[DFT-r2SCAN] Na₂Zn₂O₃ (P4₃2₁2): magnetic moment = 0.00 μB per atom
[DFT-r2SCAN] Rh2FeAl (Fm-3m): density = 8.99 g/cm³, energy above competing phases = -10 meV/atom, cohesive energy = 5.51 eV/atom, states at Fermi level = 0.95 per eV per atom
[r²SCAN+U] Ba₃Fe₂WO₉ (P6₃mc), (10-10) surface plane: ionization energy = 4.21 eV
[DFT-r2SCAN] Zr₃Se₄ (Cmmm): spin polarisation of the current, negative for the minority spin = 0.00 %, lowest plasma frequency of any direction = 3.77 eV, highest plasma frequency of any direction = 5.20 eV, resistivity times mean free path = 15.7 10⁻¹⁶ Ω m², resistivity times mean free path, along the best axis = 11.7 10⁻¹⁶ Ω m², resistivity times mean free path, along the worst axis = 19.3 10⁻¹⁶ Ω m²
[DFT-r2SCAN] NaIr₄Sb₁₂ (Im-3): spin polarisation of the current, negative for the minority spin = 0.00 %, lowest plasma frequency of any direction = 1.80 eV, highest plasma frequency of any direction = 1.80 eV, resistivity times mean free path = 52.4 10⁻¹⁶ Ω m², resistivity times mean free path, along the best axis = 52.4 10⁻¹⁶ Ω m², resistivity times mean free path, along the worst axis = 52.4 10⁻¹⁶ Ω m²
[HSE06+D3] CuHgInTe₃ (Cm): calculated band gap = 0.69 eV
[DFT-HSE06] YScSe₃ (Pnma), temperature: 300: lattice thermal conductivity in its best direction at 300 K by the Boltzmann equation in HSE06 = 1.68 W/(m K), mean lattice thermal conductivity with one isotope of each element at 300 K by the Boltzmann equation in HSE06 = 1.49 W/(m K), share of the heat-carrying phonons' scattering that is by four-phonon collisions at 300 K by the Boltzmann equation in HSE06 = 18.0 %, free path beyond which half of the heat is carried at 300 K by the Boltzmann equation in HSE06 = 6.4 nm, lattice thermal conductivity along a at 300 K by the Boltzmann equation in HSE06 = 1.68 W/(m K), lattice thermal conductivity along b at 300 K by the Boltzmann equation in HSE06 = 1.50 W/(m K)
[DFT-r2SCAN] Fe₁₃Co₃ (P4/mmm): density = 8.15 g/cm³, energy above competing phases = 7 meV/atom, cohesive energy = 4.77 eV/atom, states at Fermi level = 0.45 per eV per atom
[HSEsol] CuPt-ordered InGaP₂: formation energy = -0.38 eV per atom
[DFT-r2SCAN] Pt₂HfIn (Fm-3m): shear modulus = 31 GPa, Young's modulus = 88 GPa
[r²SCAN+D4] TiTeSe (C2/m): volume = 25.2 Å³ per atom
[r²SCAN+U] TlScCr₂O₈ (P-3m1): bulk modulus = 40 GPa